Calculated properties

Compound; Symmetry; System; Functional; Remark; Result
GeBi2Te4; -; neutral Ge-on-Bi antisite defect (site 1 of 2) in a sheet, 28-atom cell; DFT (PBEsol); -; "height between the outermost atoms 11.07 Å; mean outward shift of the defect site's first shell of neighbours -0.135 Å; largest shift of a host atom 0.251 Å"
Bi2Sb2Se3Te3; -; neutral Sb monovacancy (next to 1 Se and 5 Te) in a sheet, 20-atom cell; DFT (PBE); -; "height between the outermost atoms 7.549 Å; mean outward shift of the defect site's first shell of neighbours -0.051 Å; largest shift of a host atom 1.308 Å"
brucite MgH2O2; P-3m1, No. 164; nanosheet, 2 layers; PBE+D3(BJ); -; "height between the outermost atoms 8.633 Å; mean spacing of the layers 4.622 Å"
HfSe2; -; P incorporated on the Se sublattice in a sheet, 3.12% P; DFT (PBEsol); -; "height between the outermost atoms 3.381 Å; mean distance from the doped site to its 3 nearest neighbours 2.489 Å; change in area per atom 0.825 %"
FeI2; -; Ga incorporated on the Fe sublattice in a sheet, under +0.5% of biaxial strain in its plane, 25% Ga; DFT (PBE); not the ground state; "height between the outermost atoms 3.239 Å; mean distance from the doped site to its 6 nearest neighbours 2.893 Å; change in area per atom 0.000 %"
GeBiSbTe4; -; neutral Te monovacancy (next to 3 Bi) in a sheet, 28-atom cell; DFT (PBE); -; "height between the outermost atoms 10.89 Å; mean outward shift of the defect site's first shell of neighbours -0.094 Å; largest shift of a host atom 0.155 Å"
Pt2SnS3Se3; -; neutral Se monovacancy (site 3 of 3) in a sheet, 27-atom cell; r2SCAN meta-GGA; -; "height between the outermost atoms 3.011 Å; mean outward shift of the defect site's first shell of neighbours 0.053 Å; largest shift of a host atom 0.215 Å"
PtTe2; -; In substituting for Pt in a sheet, 8.33% In; DFT (PBE); -; "height between the outermost atoms 3.070 Å; mean distance from the doped site to its 6 nearest neighbours 2.967 Å; change in area per atom -0.471 %"
WS2; -; neutral S-on-W antisite in a sheet, 36-atom cell; DFT (PBEsol); -; "height between the outermost atoms 3.162 Å; mean outward shift of the defect site's first shell of neighbours 0.046 Å; largest shift of a host atom 0.094 Å"
brucite-type H2FeO2; -; nanosheet, 2 layers; rev-vdW-DF2; -; "height between the outermost atoms 8.838 Å; mean spacing of the layers 4.686 Å"
PtSe2; -; neutral Se vacancy in a sheet, 36-atom cell; DFT (PBE); -; "height between the outermost atoms 2.651 Å; mean outward shift of the defect site's first shell of neighbours -0.011 Å; largest shift of a host atom 0.067 Å"
InBi2SbTe6; -; neutral Sb-on-Te antisite defect (next to 2 Bi and 1 Sb) in a sheet, 20-atom cell; DFT (PBE); -; "height between the outermost atoms 8.123 Å; mean outward shift of the defect site's first shell of neighbours -0.201 Å; largest shift of a host atom 0.893 Å"
NbMoS4; -; Bi substituting for Mo in a sheet, under -1% of biaxial strain in its plane, 16.7% Bi; DFT (PBE); -; "height between the outermost atoms 3.290 Å; mean distance from the doped site to its 6 nearest neighbours 2.694 Å; change in area per atom 0.000 %"
ZrHfS3Te; -; neutral S-on-Te antisite defect in a sheet, 36-atom cell; r2SCAN meta-GGA; -; "height between the outermost atoms 3.355 Å; mean outward shift of the defect site's first shell of neighbours -0.027 Å; largest shift of a host atom 0.072 Å"
NbSe2; -; neutral Nb monovacancy in a sheet, 36-atom cell; DFT (PBE); -; "height between the outermost atoms 3.343 Å; mean outward shift of the defect site's first shell of neighbours -0.034 Å; largest shift of a host atom 0.099 Å"
TaS2; -; In substituting for Ta in a sheet, 14.3% In; DFT (PBE); -; "height between the outermost atoms 3.042 Å; mean distance from the doped site to its 6 nearest neighbours 2.600 Å; change in area per atom 4.946 %"
CuSnO2; -; Ga incorporated on the Cu sublattice in a sheet, 25% Ga; DFT (PBE); -; "height between the outermost atoms 1.535 Å; mean distance from the doped site to its 4 nearest neighbours 1.931 Å; change in area per atom 2.638 %"
GeSb2Te4; -; Si substituting for Sb (site 2 of 2) in a sheet, 25% Si; DFT (PBEsol); -; "height between the outermost atoms 10.92 Å; mean distance from the doped site to its 6 nearest neighbours 2.857 Å; change in area per atom -3.888 %"
BN; -; Si substituting for B in a sheet, 11.1% Si; r2SCAN meta-GGA; -; "height between the outermost atoms 0.937 Å; mean distance from the doped site to its 3 nearest neighbours 1.698 Å; change in area per atom 2.294 %"
Sb2Te3; -; neutral Te monovacancy (6-fold site) in a sheet, under -2% of biaxial strain in its plane, 45-atom cell; DFT (PBE); -; "height between the outermost atoms 7.806 Å; mean outward shift of the defect site's first shell of neighbours -0.078 Å; largest shift of a host atom 0.205 Å"
TiSe2; -; Hf incorporated on the Ti sublattice in a sheet, 25% Hf; DFT (PBE); -; "height between the outermost atoms 3.138 Å; mean distance from the doped site to its 6 nearest neighbours 2.654 Å; change in area per atom 3.692 %"
SbP; -; neutral Sb monovacancy in a sheet, under +4.5% of biaxial strain in its plane, 32-atom cell; DFT (PBE); -; "height between the outermost atoms 2.909 Å; mean outward shift of the defect site's first shell of neighbours 0.085 Å; largest shift of a host atom 0.670 Å"
Zr2P2ClBr; -; Ge incorporated on the P sublattice (site 1 of 2) in a sheet, under -2% of biaxial strain in its plane, 12.5% Ge; DFT (PBEsol); -; "height between the outermost atoms 7.701 Å; mean distance from the doped site to its 7 nearest neighbours 2.604 Å; change in area per atom 0.000 %"
TaSe2; -; Cl incorporated on the Se sublattice in a sheet, 7.14% Cl; DFT (PBEsol); -; "height between the outermost atoms 3.364 Å; mean distance from the doped site to its 3 nearest neighbours 2.545 Å; change in area per atom -0.758 %"